Ca3Ga3Ni2 (space group Cmcm, orthorhombic) / r2SCAN / hyperbolic window width: 0.00 eV / absorptive part ε_2 of the interband dielectric function averaged from 800 to 2500 nm: 42
Mg14SnZn (space group P-6m2, hexagonal) / r2SCAN / hyperbolic window width: 0.00 eV / absorptive part ε_2 of the interband dielectric function averaged from 800 to 2500 nm: 82
Ga5PtY (space group P4/mmm, tetragonal) / r2SCAN / hyperbolic window width: 0.00 eV / absorptive part ε_2 of the interband dielectric function averaged from 800 to 2500 nm: 27
Al3La2PdZn4 (space group P-4m2, tetragonal) / r2SCAN / hyperbolic window width: 0.00 eV / absorptive part ε_2 of the interband dielectric function averaged from 800 to 2500 nm: 39
In2Mg3 (space group R-3m, rhombohedral) / r2SCAN / hyperbolic window width: 0.00 eV / absorptive part ε_2 of the interband dielectric function averaged from 800 to 2500 nm: 40
Mg5RuZn6 (space group Cmmm) / r2SCAN / hyperbolic window width: 0.00 eV / absorptive part ε_2 of the interband dielectric function averaged from 800 to 2500 nm: 46
LaRhSb (space group I41md) / r2SCAN+rVV10 / hyperbolic window width: 0.00 eV / absorptive part ε_2 of the interband dielectric function averaged from 800 to 2500 nm: 23
AuNiSn2 (space group P-3m1, trigonal) / r2SCAN / hyperbolic window width: 0.00 eV / absorptive part ε_2 of the interband dielectric function averaged from 800 to 2500 nm: 34
Al2Au2La (space group I4/mmm, tetragonal) / r2SCAN / hyperbolic window width: 0.00 eV / absorptive part ε_2 of the interband dielectric function averaged from 800 to 2500 nm: 28
AgBaGeIr (space group P4/nmm, tetragonal) / r2SCAN / hyperbolic window width: 0.00 eV / absorptive part ε_2 of the interband dielectric function averaged from 800 to 2500 nm: 19
Ir3SnSr2 (space group R-3m, rhombohedral) / r2SCAN / hyperbolic window width: 0.00 eV / absorptive part ε_2 of the interband dielectric function averaged from 800 to 2500 nm: 51
YAu2Zn9 (space group I41/amd) / r2SCAN / hyperbolic window width: 0.00 eV / absorptive part ε_2 of the interband dielectric function averaged from 800 to 2500 nm: 52
Ba2Cu5Zn5 (space group Pmmm, orthorhombic) / r2SCAN / hyperbolic window width: 0.00 eV / absorptive part ε_2 of the interband dielectric function averaged from 800 to 2500 nm: 37
ScMgInSn (space group Pmmm) / r2SCAN / hyperbolic window width: 0.00 eV / absorptive part ε_2 of the interband dielectric function averaged from 800 to 2500 nm: 28
InSb2Te (space group P4/mmm, tetragonal) / r2SCAN+rVV10 / hyperbolic window width: 0.00 eV / absorptive part ε_2 of the interband dielectric function averaged from 800 to 2500 nm: 22
Eu2In (space group Pnma) / r2SCAN / hyperbolic window width: 0.00 eV / absorptive part ε_2 of the interband dielectric function averaged from 800 to 2500 nm: 26
AlBaSi (space group P-6m2, hexagonal) / r2SCAN / hyperbolic window width: 0.20 eV / absorptive part ε_2 of the interband dielectric function averaged from 800 to 2500 nm: 7.1
Ba2Pd4CuGe3 (space group P-4m2) / r2SCAN / hyperbolic window width: 0.00 eV / absorptive part ε_2 of the interband dielectric function averaged from 800 to 2500 nm: 31
LaIrIn4Ga (space group P4/mmm) / r2SCAN / hyperbolic window width: 0.00 eV / absorptive part ε_2 of the interband dielectric function averaged from 800 to 2500 nm: 33
CuHf4Zr (space group P4/mmm, tetragonal) / r2SCAN / hyperbolic window width: 0.00 eV / absorptive part ε_2 of the interband dielectric function averaged from 800 to 2500 nm: 46
La8Mg2Zn (space group C2/m, monoclinic) / r2SCAN / hyperbolic window width: 0.00 eV / absorptive part ε_2 of the interband dielectric function averaged from 800 to 2500 nm: 52
SrNi3As2 (space group C2/m) / r2SCAN / hyperbolic window width: 0.00 eV / absorptive part ε_2 of the interband dielectric function averaged from 800 to 2500 nm: 33
CoSe2Zr6 (space group P-62m, hexagonal) / r2SCAN / hyperbolic window width: 0.07 eV / absorptive part ε_2 of the interband dielectric function averaged from 800 to 2500 nm: 45
Ga4IrLa2Ni3 (space group P-4m2, tetragonal) / r2SCAN / hyperbolic window width: 0.00 eV / absorptive part ε_2 of the interband dielectric function averaged from 800 to 2500 nm: 43